Computed values

PBE run on LaNi2P2 (I4/mmm, tetragonal), Zn_Ni, 1/10 substitution finished: D(E) averaged from about 0.4 eV below to about 0.4 eV above E_F = 0.588 states/eV per atom